- GeO8PbSi2 in No. 71: r2SCAN CBM effective mass 0.27 m₀
- Ba4SbTe2Cl in I4/mmm: r²SCAN+D4 (remark: doubtful) CBM effective mass 0.39 m₀
- GeI6Sr2 in No. 166: rVV10 CBM effective mass 0.38 m₀
- thallium magnesium aluminum chloride (TlMgAlCl6) in No. 149: r2SCAN CBM effective mass 1.10 m₀
- ordered Ba0.5Ca0.5Se3 in No. 38: HSE12s CBM effective mass 0.30 m₀
- Ag2Ba2S4SeTeY2 in No. 38: r2SCAN CBM effective mass 0.82 m₀
- HLiLu2O3 in No. 71: PBEsol+U CBM effective mass 0.40 m₀
- AlPSSe3 in No. 1: OFR2 CBM effective mass 0.64 m₀
- strontium thorium copper sulfide (Sr2ThCu2S5) in No. 12: SG4 CBM effective mass 0.48 m₀
- AlAsO4 (aluminium arsenate) in No. 216: LDA+U CBM effective mass 0.52 m₀
- gold aluminum selenide (AuAlSe2) in No. 115: TASK CBM effective mass 0.18 m₀
- H4La4S2SeTe in No. 12: LDA CBM effective mass 0.38 m₀
- Li6NCl3 in P-3m1: r2SCAN CBM effective mass 0.47 m₀
- Cl2HgO2Sr2 in No. 12: PBEsol CBM effective mass 0.55 m₀
- ordered Cs0.4Na0.6H in No. 12: r2SCAN (remark: doubtful) CBM effective mass 0.55 m₀
- Au2C8CsN8Rb5 in No. 1: HISS+SOC (remark: doubtful: the cell isn't fully relaxed) CBM effective mass 1.32 m₀
- LiBaSeH in P4/nmm: r²SCAN+D4 CBM effective mass 0.41 m₀
- Al3AsP2 in No. 156: TASK CBM effective mass 0.31 m₀
- AgMgNaSiTe4 in No. 82: r2SCAN CBM effective mass 0.74 m₀
- Hg2Mg3S2Te3 in No. 44: HSE06 CBM effective mass 0.14 m₀
- Li2ZrCl6 (LZC) in No. 148: r2SCAN (remark: doubtful) CBM effective mass 3.23 m₀
- Ba6SSe3Te2 in No. 12: HSE06 (remark: doubtful) CBM effective mass 0.40 m₀
- ZnHfS3 in R-3c: PBEsol CBM effective mass 0.39 m₀
- LaSeF (lanthanum fluoride selenide) in No. 166: r2SCAN CBM effective mass 0.89 m₀